Relaxed structures from a DFT study of a Si vacancy near the interface of Si2N2O on Si(001)

They can include metastable forms and reference structures, such as a clean host or a free molecule. Learned potentials proposed many of the starting structures, and made any amorphous part.

A periodic cell (H8N50O25Si160, charge -4), relaxed in r2SCAN:
243
Lattice="11.5491 0 0 0 11.5491 0 -0.0578 0.2343 28.0609" pbc="T T T"
O 7.35 7.482 0.102
N 11.322 0.228 0.155
N 3.496 3.325 0.34
Si 9.485 3.907 0.733
Si 6.541 11.486 0.674
Si 1.375 0.331 0.889
Si 5.092 3.687 0.926
Si 5.887 7.632 0.872
Si 1.367 7.771 0.91
Si 9.697 0.096 0.981
Si 10.491 7.803 0.996
Si 2.083 4.02 1.145
Si 1.895 9.812 2.035
Si 5.812 1.803 2.102
Si 9.634 5.867 2.074
Si 5.953 9.65 2.091
Si 9.53 2.058 2.248
Si 5.595 5.7 2.177
Si 9.754 9.671 2.248
Si 1.677 2.083 2.407
Si 1.928 5.984 2.362
Si 7.65 5.818 3.428
Si 3.899 9.757 3.366
Si 3.81 1.923 3.486
Si 7.626 1.985 3.582
Si 11.48 5.783 3.595
Si 7.782 9.622 3.559
Si 0.093 9.743 3.616
Si 11.365 2.029 3.732
Si 3.836 5.927 3.689
Si 3.836 0.04 4.883
Si 3.838 3.88 4.879
Si 7.677 3.94 4.886
Si 7.684 7.705 4.91
Si -0.007 7.764 4.929
Si 3.879 7.901 4.914
Si 7.7 11.578 4.91
Si 11.52 0.071 5.015
Si 11.484 3.942 5.038
Si 1.935 0.068 6.3
Si 5.763 0.057 6.26
Si 1.93 3.898 6.277
Si 5.757 3.935 6.253
Si 9.549 3.933 6.33
Si 1.939 7.785 6.275
Si 5.774 7.804 6.303
Si 9.606 7.755 6.296
Si 9.584 11.591 6.333
Si 5.773 2.003 7.611
Si 1.947 5.83 7.616
Si 5.751 5.845 7.634
Si 1.93 1.995 7.655
Si 9.596 1.99 7.661
Si 9.598 5.843 7.678
Si 1.917 9.698 7.657
Si 5.769 9.72 7.669
Si 9.584 9.674 7.686
Si -0.01 1.996 9.002
Si 3.861 2.021 8.997
Si 7.674 1.992 9.014
Si 0.015 5.806 8.985
Si 3.839 5.816 9.018
Si 7.665 5.834 9.019
Si -0.007 9.688 9.023
Si 3.843 9.714 9.032
Si 7.669 9.714 9.061
Si 0.016 7.722 10.334
Si 3.844 7.751 10.345
Si 0 0.09 10.374
Si 3.849 0.124 10.377
Si 7.68 0.107 10.423
Si 0.006 3.903 10.397
Si 3.837 3.9 10.422
Si 7.684 3.9 10.391
Si 7.666 7.757 10.368
Si 1.928 0.157 11.737
Si 5.742 7.721 11.718
Si 9.634 7.734 11.662
Si 1.931 7.755 11.704
Si 9.635 11.639 11.747
Si 5.744 0.122 11.783
Si 1.905 3.895 11.809
Si 5.771 3.868 11.781
Si 9.616 3.884 11.751
Si 1.925 9.733 12.969
Si 5.705 9.671 13.007
Si 9.682 9.653 13.002
Si 5.767 5.795 13.109
Si 9.59 5.843 13.058
Si 1.935 5.86 13.116
Si 9.688 1.98 13.176
Si 1.901 2.003 13.259
Si 5.746 2.009 13.261
Si 7.696 9.559 14.22
Si 11.501 5.976 14.394
Si 3.783 9.711 14.371
Si 0.059 9.866 14.356
Si 7.766 1.929 14.534
Si 3.875 5.774 14.502
Si 7.691 5.788 14.477
Si -0.013 1.991 14.709
Si 3.811 1.956 14.691
Si 7.725 11.371 15.631
Si 3.77 7.767 15.7
Si 7.603 7.767 15.749
Si 0.027 7.975 15.67
Si 0.01 4.152 15.835
Si 7.824 3.891 15.902
Si 3.652 11.456 15.923
Si 3.788 3.966 16.078
Si 0.171 11.522 16.051
Si 5.799 10.729 16.85
Si 9.589 8.234 16.893
Si 5.626 8.201 17.048
Si 1.883 7.778 17.119
Si 5.883 3.673 17.212
Si 9.511 11.131 17.185
Si 9.743 4.428 17.302
Si 1.772 4.576 17.363
O 9.319 1.014 18.02
N 1.673 6.205 18.036
N 1.999 9.178 17.988
N 9.135 9.602 18.052
N 6.082 2.209 18.256
H 10.055 3.366 18.282
O 5.323 7.286 18.43
Si 9.774 6.593 18.452
O 1.439 3.529 18.573
N 6.288 4.706 18.612
Si 6.111 0.5 18.702
N 1.738 0.688 18.71
N 8.259 7.172 19.075
Si 5.481 5.99 19.412
Si 8.837 1.467 19.485
Si 1.697 2.179 19.455
Si 6.622 3.279 19.498
Si 8.298 8.868 19.459
Si 3.176 0.333 19.581
Si 1.685 9.406 19.578
N 4.802 11.235 19.559
Si 1.117 6.535 19.679
N 11.012 7.02 19.651
N 7.475 0.49 19.86
H 7.903 6.69 19.894
O 6.805 9.399 19.927
N 3.378 2.064 19.97
N 8.224 3.029 19.97
N 4.092 5.162 20.003
O 0.107 9.639 20.011
N 2.074 7.861 20.392
O 10.086 1.196 20.484
N 2.568 10.542 20.576
Si 4.097 3.412 20.651
Si 10.867 8.406 20.695
Si 5.445 10.028 20.685
N 1.319 5.317 20.823
O 6.271 6.475 20.823
O 5.708 3.163 20.851
N 9.238 8.801 20.926
N 0.791 2.514 21.014
Si 2.984 5.494 21.248
N 4.713 8.585 21.425
Si 7.457 0.329 21.57
Si 10.827 2.098 21.613
Si 8.392 3.262 21.685
O 9.996 3.508 21.837
Si 1.346 3.916 21.808
Si 3.048 8.126 21.798
N 3.067 3.9 21.896
N 5.987 11.127 21.959
H 7.644 4.425 22.14
Si 5.897 7.461 22.086
O -0.047 8.194 22.189
Si 2.403 10.761 22.218
N 8.675 10.975 22.335
N 7.996 1.764 22.49
N 3.049 6.585 22.546
Si 8.679 9.29 22.458
N 7.169 8.465 22.74
O 1.059 11.419 22.811
O 3.57 11.704 22.76
N 2.571 9.259 22.982
Si 5.101 0.305 23.195
N 10.723 1.417 23.227
H 6.028 2.521 23.342
Si 9.107 0.715 23.394
N 5.154 2.016 23.376
N 0.81 4.282 23.475
N 5.38 6.385 23.465
H 6.776 8.83 23.609
Si 11.095 8.082 23.743
Si 0.797 1.072 23.863
O 7.949 6.061 23.871
N 9.724 9.131 23.909
N 2.186 2.117 23.962
Si 3.77 5.967 23.991
N 10.531 6.506 23.962
Si 3.864 2.598 24.281
N 3.497 4.305 24.463
Si 11.323 5.117 24.458
Si 6.523 5.97 24.605
Si 2.192 9.369 24.625
Si 1.889 3.663 24.673
Si 9.207 5.943 24.833
N 5.407 11.346 24.8
N 0.874 8.225 24.852
N 8.505 11.565 24.902
N 9.873 4.359 25.033
H 1.776 10.699 24.955
H 5.202 10.405 25.109
O 6.549 4.472 25.229
Si 9.194 10.037 25.269
O 0.554 0.71 25.437
N 3.206 6.775 25.423
O 3.462 9.297 25.72
O 6.431 7.11 25.777
N 0.642 5.566 25.925
Si 1.508 6.998 25.888
N 4.113 2.059 25.958
Si 5.411 0.965 26.053
N 6.854 1.952 26.134
O 8.071 9.191 26.107
N 9.784 1.738 26.318
N 1.615 3.245 26.339
O 8.908 6.683 26.252
O 10.401 10.49 26.275
Si 8.249 0.978 26.36
Si 10.969 0.478 26.531
Si 9.755 3.431 26.454
Si 6.869 3.617 26.597
Si 7.693 7.706 26.606
Si 3.555 7.951 26.643
Si 2.931 2.429 27.133
Si 0.787 4.424 27.275
N 8.361 3.877 27.366
N 1.998 7.698 27.395
O 5.453 11.653 27.448
O 5.769 4.219 27.576
H 10.016 8.192 27.649
N 10.779 3.968 27.708
O 4.724 8.035 27.722
O 2.393 1.008 27.774
N 8.14 0.284 27.993

A periodic cell (H8N50O25Si160, charge -3, net moment 1 μB), relaxed in r2SCAN:
243
Lattice="11.5491 0 0 0 11.5491 0 -0.0578 0.2343 28.0609" pbc="T T T"
O 7.379 7.48 0.107
N 11.329 0.226 0.163
N 3.508 3.331 0.352
Si 9.503 3.901 0.713
Si 6.548 11.481 0.672
Si 1.38 0.34 0.889
Si 5.106 3.693 0.916
Si 5.911 7.629 0.861
Si 1.381 7.777 0.898
Si 9.708 0.096 0.979
Si 10.492 7.81 0.994
Si 2.08 4.025 1.125
Si 1.902 9.817 2.036
Si 5.818 1.809 2.106
Si 9.632 5.868 2.071
Si 5.971 9.644 2.098
Si 5.595 5.708 2.18
Si 9.531 2.059 2.251
Si 9.765 9.677 2.253
Si 1.673 2.095 2.407
Si 1.929 5.983 2.355
Si 7.653 5.817 3.442
Si 3.902 9.765 3.373
Si 3.807 1.923 3.484
Si 7.628 1.992 3.591
Si 11.481 5.782 3.594
Si 7.792 9.625 3.57
Si 0.1 9.757 3.618
Si 11.364 2.048 3.742
Si 3.832 5.933 3.683
Si 3.829 0.051 4.885
Si 3.833 3.889 4.868
Si 7.674 3.943 4.897
Si 7.684 7.71 4.91
Si 11.537 7.774 4.916
Si 3.866 7.904 4.907
Si 7.699 11.587 4.915
Si 11.513 0.083 5.016
Si 11.476 3.956 5.049
Si 5.743 3.947 6.249
Si 1.926 0.081 6.301
Si 5.755 0.068 6.259
Si 9.578 0.056 6.34
Si 1.928 3.907 6.275
Si 9.542 3.947 6.341
Si 1.927 7.796 6.272
Si 5.765 7.814 6.294
Si 9.606 7.762 6.295
Si 5.757 2.019 7.61
Si 1.939 5.841 7.618
Si 5.728 5.857 7.632
Si 1.92 2.009 7.658
Si 9.577 2.006 7.673
Si 9.586 5.858 7.689
Si 1.897 9.708 7.661
Si 5.755 9.73 7.667
Si 9.572 9.684 7.692
Si 3.846 2.037 9.001
Si 7.648 2.016 9.019
Si 11.526 2.014 9.005
Si 0.007 5.82 8.988
Si 3.823 5.835 9.023
Si 7.643 5.859 9.015
Si 3.825 9.727 9.031
Si 11.526 9.702 9.029
Si 7.649 9.729 9.061
Si 0 7.736 10.34
Si -0.022 0.106 10.373
Si 3.83 0.141 10.376
Si 7.646 0.125 10.417
Si -0.011 3.92 10.402
Si 3.815 3.921 10.425
Si 7.649 3.932 10.391
Si 3.819 7.769 10.351
Si 7.631 7.774 10.371
Si 9.602 0.112 11.732
Si 1.907 0.176 11.737
Si 9.587 3.914 11.742
Si 5.712 7.748 11.735
Si 9.603 7.747 11.651
Si 1.912 7.778 11.72
Si 5.717 0.14 11.792
Si 1.888 3.914 11.823
Si 5.741 3.909 11.792
Si 5.659 9.695 13.027
Si 9.635 9.672 12.975
Si 1.906 9.761 12.982
Si 5.717 5.832 13.14
Si 1.912 5.882 13.135
Si 9.557 5.866 13.058
Si 9.64 2.006 13.154
Si 1.883 2.017 13.267
Si 5.716 2.043 13.252
Si 7.66 9.582 14.217
Si 0.008 9.874 14.32
Si 11.468 5.998 14.393
Si 3.747 9.751 14.413
Si 7.734 1.965 14.529
Si 7.659 5.812 14.479
Si 3.828 5.824 14.56
Si 3.798 1.977 14.698
Si 11.48 2.021 14.668
Si 7.677 11.402 15.62
Si 7.569 7.791 15.745
Si -0.011 8.005 15.657
Si 11.515 4.158 15.818
Si 3.694 7.828 15.776
Si 7.804 3.924 15.913
Si 0.019 11.545 15.967
Si 3.664 11.503 15.963
Si 3.764 3.975 16.097
Si 9.554 8.27 16.875
Si 5.788 10.746 16.861
Si 5.603 8.218 17.058
Si 5.87 3.676 17.229
Si 1.77 7.846 17.191
Si 9.44 11.166 17.162
Si 9.731 4.471 17.317
Si 1.715 4.535 17.356
O 9.304 1.048 18.015
N 1.567 6.177 17.985
N 9.118 9.634 18.04
N 1.731 9.226 18.095
N 6.091 2.208 18.265
H 10.023 3.404 18.296
O 5.335 7.298 18.429
O 1.369 3.35 18.468
Si 9.809 6.663 18.453
N 6.278 4.71 18.617
Si 6.144 0.505 18.72
N 1.685 0.487 18.922
N 8.279 7.194 19.071
Si 1.393 10.31 19.283
Si 5.431 5.986 19.404
Si 8.833 1.49 19.491
Si 1.628 2.111 19.499
Si 6.597 3.289 19.519
Si 8.31 8.884 19.465
N 11.069 7.208 19.594
N 4.865 11.25 19.625
Si 1.107 6.545 19.651
Si 3.301 0.354 19.754
N 7.5 0.486 19.873
N 3.331 2.083 19.897
N 4.027 5.156 19.932
H 7.89 6.692 19.864
O 6.818 9.397 19.929
N 8.2 3.037 19.996
O 0.021 9.924 20.093
N 2.386 7.413 20.395
O 10.092 1.209 20.474
Si 4.036 3.498 20.609
N 2.592 10.533 20.601
N 1.158 5.242 20.743
Si 10.913 8.554 20.664
Si 5.489 10 20.737
O 5.638 3.156 20.835
O 6.242 6.45 20.816
N 9.261 8.832 20.919
N 0.794 2.457 21.036
Si 2.84 5.694 21.121
N 4.756 8.589 21.481
Si 7.486 0.323 21.584
Si 10.821 2.087 21.633
Si 8.395 3.263 21.707
O 10 3.502 21.849
Si 1.341 3.926 21.769
N 3.022 3.976 21.835
Si 3.087 8.075 21.786
N 6.032 11.109 21.992
Si 5.914 7.433 22.097
O 0.015 8.266 22.146
H 7.633 4.413 22.173
Si 2.416 10.719 22.237
N 8.703 10.97 22.35
N 8.016 1.757 22.505
Si 8.702 9.283 22.459
N 3.03 6.551 22.615
N 7.205 8.44 22.735
O 1.071 11.382 22.828
O 3.601 11.651 22.78
N 2.58 9.216 22.967
Si 5.13 0.269 23.222
N 10.738 1.402 23.241
H 6.028 2.511 23.277
Si 9.124 0.706 23.409
N 5.182 1.976 23.4
N 0.811 4.242 23.467
N 5.4 6.368 23.478
H 6.794 8.827 23.586
Si 11.142 8.081 23.701
Si 0.817 1.045 23.865
O 7.969 6.062 23.88
N 10.563 6.502 23.916
N 9.761 9.12 23.905
N 2.213 2.076 23.959
Si 3.784 5.923 23.989
Si 3.887 2.568 24.283
Si 11.344 5.108 24.436
N 3.521 4.259 24.453
Si 1.91 3.63 24.634
Si 6.542 5.954 24.61
Si 2.23 9.335 24.609
Si 9.243 5.959 24.816
N 0.903 8.207 24.841
N 5.424 11.314 24.831
N 8.526 11.55 24.916
N 9.888 4.365 25.028
H 1.839 10.672 24.954
H 5.184 10.382 25.145
O 6.573 4.45 25.225
Si 9.221 10.018 25.266
O 0.573 0.69 25.445
N 3.231 6.708 25.465
O 3.506 9.245 25.7
O 6.455 7.074 25.805
N 0.629 5.572 25.923
Si 1.528 6.982 25.879
N 4.13 2.043 25.971
Si 5.422 0.948 26.062
O 8.089 9.18 26.105
N 6.866 1.935 26.157
O 8.954 6.694 26.245
N 9.795 1.733 26.327
N 1.636 3.247 26.323
O 10.413 10.478 26.293
Si 8.263 0.965 26.363
Si 9.771 3.431 26.44
Si 10.981 0.467 26.529
Si 6.884 3.606 26.592
Si 7.721 7.694 26.603
Si 3.577 7.913 26.641
Si 2.945 2.434 27.126
Si 0.798 4.423 27.245
N 8.377 3.874 27.366
N 2.005 7.7 27.393
O 5.451 11.642 27.467
O 5.794 4.223 27.579
H 10.026 8.199 27.648
N 10.798 3.957 27.705
O 4.731 8.026 27.74
O 2.404 1.021 27.791
N 8.148 0.278 28.01

A periodic cell (H8N50O25Si160, charge -2), relaxed in r2SCAN:
243
Lattice="11.5491 0 0 0 11.5491 0 -0.0578 0.2343 28.0609" pbc="T T T"
O 7.38 7.477 0.109
N 11.329 0.228 0.166
N 3.507 3.332 0.356
Si 9.502 3.902 0.711
Si 6.547 11.48 0.672
Si 1.38 0.34 0.889
Si 5.106 3.695 0.915
Si 5.911 7.627 0.861
Si 1.38 7.778 0.898
Si 9.708 0.097 0.98
Si 10.49 7.811 0.993
Si 2.078 4.026 1.126
Si 1.902 9.816 2.038
Si 5.818 1.808 2.104
Si 9.632 5.868 2.071
Si 5.972 9.642 2.098
Si 5.594 5.708 2.181
Si 9.53 2.061 2.25
Si 9.765 9.677 2.253
Si 1.673 2.095 2.407
Si 1.928 5.984 2.355
Si 7.653 5.815 3.442
Si 3.903 9.762 3.373
Si 3.807 1.92 3.482
Si 7.627 1.991 3.59
Si 11.481 5.781 3.593
Si 7.792 9.622 3.57
Si 0.1 9.756 3.617
Si 11.364 2.048 3.741
Si 3.831 5.931 3.682
Si 3.829 0.049 4.883
Si 3.833 3.886 4.865
Si 7.674 3.941 4.895
Si 7.685 7.707 4.91
Si 11.538 7.772 4.913
Si 3.867 7.9 4.908
Si 7.699 11.585 4.912
Si 11.513 0.082 5.014
Si 11.477 3.954 5.048
Si 5.742 3.943 6.245
Si 1.927 0.079 6.298
Si 5.755 0.065 6.255
Si 9.578 0.054 6.338
Si 1.929 3.904 6.272
Si 9.542 3.944 6.338
Si 1.927 7.793 6.271
Si 5.767 7.809 6.293
Si 9.607 7.759 6.293
Si 5.757 2.016 7.606
Si 1.939 5.838 7.614
Si 5.729 5.851 7.63
Si 1.92 2.006 7.654
Si 9.576 2.003 7.67
Si 9.588 5.854 7.685
Si 1.896 9.705 7.659
Si 5.756 9.728 7.663
Si 9.573 9.682 7.687
Si 3.846 2.035 8.996
Si 7.647 2.013 9.015
Si 11.525 2.012 9
Si 0.008 5.816 8.984
Si 3.822 5.832 9.017
Si 7.646 5.851 9.011
Si 3.826 9.722 9.026
Si 11.526 9.698 9.026
Si 7.65 9.724 9.056
Si -0.002 7.732 10.334
Si 3.819 7.765 10.345
Si 3.832 0.138 10.369
Si 7.647 0.12 10.41
Si 11.525 0.104 10.368
Si -0.01 3.915 10.398
Si 3.814 3.919 10.419
Si 7.652 3.924 10.393
Si 7.633 7.769 10.363
Si 9.6 7.739 11.645
Si 9.602 0.109 11.729
Si 1.908 0.176 11.727
Si 9.592 3.911 11.745
Si 5.714 7.736 11.725
Si 1.91 7.768 11.71
Si 5.718 0.135 11.786
Si 1.889 3.918 11.817
Si 5.738 3.909 11.786
Si 5.672 9.686 13.012
Si 9.622 9.667 12.966
Si 1.898 9.756 12.961
Si 5.718 5.827 13.138
Si 1.91 5.88 13.137
Si 9.555 5.864 13.058
Si 5.724 2.037 13.243
Si 9.636 1.998 13.155
Si 1.881 2.018 13.255
Si 7.656 9.575 14.225
Si 0.006 9.844 14.307
Si 11.465 5.993 14.392
Si 3.743 9.706 14.378
Si 7.734 1.98 14.533
Si 7.658 5.809 14.479
Si 3.83 5.821 14.555
Si 3.794 2.018 14.688
Si 11.486 2.039 14.668
Si 7.679 11.414 15.604
Si -0.016 7.994 15.666
Si -0.033 4.166 15.829
Si 3.691 7.818 15.782
Si 7.569 7.784 15.751
Si 7.805 3.93 15.923
Si 3.786 11.499 15.861
Si 11.502 11.534 15.924
Si 3.767 3.989 16.113
Si 9.55 8.263 16.882
Si 5.808 10.728 16.908
Si 5.603 8.204 17.062
Si 5.874 3.679 17.24
Si 1.768 7.849 17.197
Si 9.421 11.157 17.196
Si 9.732 4.471 17.329
Si 1.716 4.545 17.366
O 9.297 1.042 18.024
N 1.567 6.186 17.991
N 9.105 9.629 18.044
N 1.737 9.256 18.064
N 6.093 2.211 18.271
H 10.026 3.397 18.299
O 5.33 7.295 18.43
O 1.37 3.355 18.468
Si 9.809 6.662 18.468
N 6.281 4.715 18.621
Si 6.146 0.519 18.748
N 1.692 0.496 18.901
N 8.276 7.191 19.078
Si 1.393 10.322 19.276
Si 5.429 5.986 19.414
Si 8.834 1.495 19.506
Si 1.629 2.116 19.502
Si 6.601 3.296 19.529
Si 8.304 8.878 19.482
N 11.068 7.213 19.596
N 4.863 11.252 19.628
Si 1.105 6.547 19.663
Si 3.3 0.36 19.761
N 7.501 0.49 19.884
N 3.332 2.087 19.898
N 4.024 5.157 19.931
H 7.884 6.686 19.867
O 6.813 9.4 19.924
N 8.203 3.042 20.003
O 0.016 9.924 20.07
N 2.383 7.422 20.394
O 10.098 1.209 20.475
Si 4.036 3.5 20.615
N 2.58 10.542 20.596
N 1.157 5.243 20.746
Si 10.913 8.562 20.668
Si 5.489 10 20.747
O 5.638 3.16 20.838
O 6.241 6.454 20.818
N 9.261 8.836 20.924
N 0.796 2.458 21.035
Si 2.84 5.693 21.125
N 4.754 8.589 21.48
Si 7.488 0.326 21.598
Si 10.824 2.086 21.64
Si 8.398 3.267 21.718
O 10.005 3.502 21.849
Si 1.34 3.927 21.776
N 3.021 3.979 21.836
Si 3.085 8.076 21.791
N 6.032 11.111 21.996
Si 5.912 7.434 22.104
O 0.017 8.28 22.147
H 7.636 4.418 22.179
Si 2.413 10.723 22.237
N 8.707 10.972 22.355
N 8.02 1.759 22.511
Si 8.703 9.285 22.468
N 3.029 6.553 22.614
N 7.203 8.445 22.735
O 1.07 11.385 22.828
O 3.602 11.662 22.758
N 2.584 9.222 22.968
Si 5.125 0.275 23.222
N 10.741 1.403 23.246
H 6.036 2.507 23.315
Si 9.128 0.707 23.418
N 5.178 1.982 23.396
N 0.81 4.241 23.467
N 5.399 6.37 23.48
H 6.795 8.825 23.591
Si 11.143 8.084 23.704
Si 0.82 1.045 23.872
O 7.967 6.065 23.878
N 10.564 6.504 23.912
N 9.76 9.12 23.91
N 2.214 2.078 23.96
Si 3.783 5.925 23.993
Si 3.887 2.571 24.289
Si 11.343 5.11 24.436
N 3.519 4.262 24.453
Si 1.909 3.632 24.637
Si 6.542 5.954 24.613
Si 2.232 9.339 24.612
Si 9.242 5.963 24.814
N 0.905 8.21 24.84
N 5.415 11.318 24.829
N 8.524 11.55 24.919
N 9.887 4.368 25.026
H 1.844 10.678 24.952
H 5.187 10.382 25.141
O 6.571 4.449 25.223
Si 9.22 10.018 25.273
O 0.575 0.689 25.449
N 3.23 6.712 25.465
O 3.506 9.248 25.703
O 6.454 7.074 25.806
N 0.631 5.573 25.92
Si 1.528 6.984 25.88
N 4.131 2.046 25.974
Si 5.42 0.948 26.065
O 8.086 9.181 26.109
N 6.864 1.935 26.157
O 8.955 6.697 26.243
N 9.795 1.734 26.327
N 1.635 3.248 26.325
O 10.412 10.479 26.297
Si 8.262 0.967 26.366
Si 9.77 3.433 26.438
Si 10.981 0.468 26.532
Si 6.882 3.606 26.592
Si 7.721 7.694 26.605
Si 3.576 7.915 26.643
Si 2.944 2.435 27.129
Si 0.797 4.426 27.245
N 8.375 3.875 27.365
N 2.004 7.702 27.394
O 5.451 11.639 27.468
O 5.793 4.224 27.579
H 10.025 8.198 27.646
N 10.796 3.96 27.704
O 4.73 8.024 27.743
O 2.404 1.022 27.793
N 8.148 0.279 28.012

A periodic cell (H8N50O25Si160, charge -2), relaxed in r2SCAN:
243
Lattice="11.5491 0 0 0 11.5491 0 -0.0578 0.2343 28.0609" pbc="T T T"
N 11.329 0.228 0.149
O 7.309 7.462 0.089
N 3.494 3.348 0.338
Si 6.521 11.493 0.646
Si 9.482 3.904 0.719
Si 5.842 7.651 0.837
Si 1.385 0.347 0.88
Si 5.093 3.709 0.917
Si 1.38 7.79 0.894
Si 9.7 0.105 0.975
Si 10.489 7.813 0.995
Si 2.072 4.036 1.131
Si 1.917 9.828 2.043
Si 5.818 1.822 2.099
Si 9.636 5.872 2.083
Si 5.961 9.66 2.09
Si 5.577 5.729 2.178
Si 9.539 2.065 2.255
Si 9.773 9.689 2.254
Si 1.686 2.099 2.409
Si 1.946 5.998 2.359
Si 7.653 5.835 3.445
Si 3.92 9.78 3.402
Si 3.825 1.937 3.498
Si 7.638 2.001 3.591
Si 11.5 5.793 3.602
Si 7.797 9.639 3.568
Si 0.114 9.772 3.624
Si 11.382 2.058 3.75
Si 3.844 5.942 3.711
Si 3.871 0.075 4.916
Si 7.731 0.055 4.928
Si 3.873 3.895 4.903
Si 7.704 3.952 4.904
Si 7.721 7.727 4.92
Si 0.029 7.787 4.928
Si 3.914 7.911 4.944
Si 0.003 0.099 5.033
Si 11.516 3.965 5.062
Si 1.969 0.102 6.329
Si 5.808 0.1 6.3
Si 1.966 3.913 6.304
Si 5.798 3.946 6.289
Si 1.97 7.809 6.299
Si 5.829 7.825 6.335
Si 9.652 7.777 6.309
Si 9.62 0.075 6.36
Si 9.583 3.959 6.356
Si 2.002 5.849 7.645
Si 1.976 2.024 7.704
Si 5.839 2.037 7.694
Si 9.642 2.025 7.707
Si 5.83 5.855 7.673
Si 9.656 5.871 7.708
Si 1.961 9.726 7.689
Si 9.643 9.701 7.709
Si 5.84 9.76 7.701
Si 0.073 5.832 9.021
Si 3.912 5.843 9.028
Si 3.905 9.751 9.048
Si 0.037 2.033 9.062
Si 7.761 2.043 9.116
Si 3.9 2.054 9.063
Si 7.752 5.853 9.085
Si 0.046 9.718 9.059
Si 7.745 9.754 9.104
Si 3.925 7.78 10.337
Si 0.055 0.114 10.423
Si 3.897 0.142 10.432
Si 0.078 7.752 10.366
Si 7.734 7.793 10.406
Si 7.795 0.132 10.505
Si 0.08 3.945 10.463
Si 3.917 3.963 10.471
Si 7.848 3.953 10.534
Si 9.692 7.743 11.696
Si 2.03 7.798 11.692
Si 5.801 7.759 11.745
Si 5.821 0.147 11.804
Si 1.967 0.172 11.806
Si 5.873 3.939 11.817
Si 9.755 0.106 11.882
Si 1.982 4.003 11.868
Si 9.809 3.953 11.977
Si 1.884 9.713 13.023
Si 5.735 9.707 13.039
Si 9.727 9.622 13.084
Si 5.928 2.051 13.241
Si 5.871 5.856 13.164
Si 2.002 5.988 13.199
Si 2.047 2.084 13.253
Si 9.843 5.991 13.258
Si 9.928 1.963 13.375
Si 7.71 9.527 14.252
Si 0.06 9.138 14.429
Si 3.775 9.735 14.365
Si 7.812 5.823 14.499
Si 3.958 5.869 14.536
Si 7.908 1.923 14.586
Si 3.989 2.068 14.616
Si 0.258 6.636 14.703
Si 0.341 2.142 14.905
Si 0.074 4.402 15.726
Si 7.813 11.341 15.65
Si 7.648 7.761 15.809
Si 3.737 7.855 15.766
Si 3.822 11.584 15.823
Si 7.887 3.906 15.907
Si 3.847 4.019 16.067
Si 0.087 10.065 16.64
Si 1.541 0.404 16.693
Si 5.877 10.713 16.848
Si 1.622 7.539 16.876
Si 9.628 8.369 16.927
Si 5.637 8.187 17.057
Si 5.924 3.681 17.194
Si 9.821 4.444 17.252
Si 1.766 4.581 17.295
Si 9.469 10.966 17.323
N 1.179 9.043 17.763
O 9.357 0.947 18.032
N 1.627 6.18 18.022
N 6.07 2.187 18.23
N 8.931 9.541 18.21
H 10.131 3.391 18.25
N 1.794 0.808 18.413
Si 9.746 6.598 18.374
O 5.286 7.259 18.428
O 1.403 3.545 18.517
N 6.293 4.683 18.628
Si 6.112 0.486 18.686
N 8.214 7.053 19.072
Si 1.632 2.236 19.402
Si 5.471 5.966 19.405
Si 3.188 0.325 19.493
Si 8.823 1.422 19.472
Si 6.607 3.241 19.483
Si 8.178 8.732 19.522
Si 1.403 9.366 19.477
N 4.763 11.211 19.54
Si 1.047 6.512 19.636
N 10.946 6.977 19.643
N 7.449 0.456 19.852
N 3.279 2.012 19.923
H 7.969 6.494 19.882
N 8.207 2.985 19.957
N 4.07 5.106 19.968
O 6.714 9.329 19.958
O 11.45 9.62 20.067
N 2.021 7.904 20.227
N 2.324 10.614 20.352
O 10.057 1.14 20.492
Si 4.053 3.363 20.612
Si 10.726 8.312 20.723
Si 5.41 10.008 20.692
O 5.647 3.068 20.805
N 1.289 5.309 20.785
O 6.199 6.476 20.835
N 0.731 2.495 20.942
N 9.098 8.634 21.008
Si 2.959 5.442 21.206
N 4.63 8.592 21.4
Si 7.438 0.296 21.561
Si 10.782 2.061 21.608
Si 8.366 3.229 21.671
Si 2.973 8.115 21.698
O 9.97 3.481 21.823
N 3.005 3.847 21.843
Si 1.285 3.902 21.772
N 5.958 11.115 21.938
H 7.6 4.389 22.11
Si 5.818 7.463 22.089
Si 2.292 10.769 22.055
O 11.458 8.127 22.169
N 8.648 10.933 22.331
N 7.97 1.732 22.479
N 3.004 6.581 22.465
Si 8.589 9.248 22.505
O 3.527 11.675 22.517
O 1.005 11.456 22.718
N 7.049 8.488 22.789
N 2.443 9.269 22.832
Si 5.01 0.302 23.122
N 10.689 1.403 23.229
N 5.084 2.009 23.315
H 5.978 2.481 23.283
Si 9.074 0.682 23.391
N 0.759 4.249 23.443
N 5.317 6.376 23.452
H 6.605 8.91 23.605
Si 11.043 8.052 23.727
Si 0.769 1.05 23.848
N 2.164 2.088 23.946
O 7.901 6.05 23.851
N 10.483 6.48 23.949
N 9.675 9.096 23.923
Si 3.711 5.969 23.95
Si 3.837 2.604 24.264
N 3.443 4.304 24.404
Si 11.278 5.095 24.44
Si 2.148 9.361 24.508
Si 1.85 3.642 24.642
Si 6.473 5.965 24.589
N 5.273 11.362 24.743
Si 9.157 5.919 24.818
N 0.85 8.216 24.795
H 1.769 10.702 24.832
N 8.472 11.542 24.903
N 9.834 4.336 25.022
H 5.089 10.418 25.059
O 6.514 4.466 25.217
Si 9.165 10.015 25.283
O 0.54 0.67 25.419
N 3.16 6.762 25.391
O 3.431 9.273 25.592
O 6.384 7.106 25.759
N 4.111 2.096 25.942
N 0.608 5.564 25.898
Si 1.47 7.003 25.859
Si 5.384 0.967 26.014
N 6.839 1.944 26.108
O 8.039 9.18 26.124
O 8.861 6.662 26.238
N 9.775 1.719 26.309
N 1.604 3.251 26.322
O 10.377 10.476 26.281
Si 8.233 0.97 26.354
Si 9.739 3.412 26.446
Si 10.96 0.459 26.525
Si 6.852 3.611 26.581
Si 7.651 7.69 26.592
Si 3.524 7.968 26.583
Si 2.931 2.454 27.123
Si 0.771 4.431 27.253
N 8.345 3.853 27.366
N 1.969 7.73 27.356
O 5.448 11.644 27.406
O 5.771 4.234 27.571
H 10.015 8.176 27.645
N 10.769 3.961 27.693
O 4.683 8.08 27.681
O 2.403 1.03 27.768
N 8.129 0.295 27.998
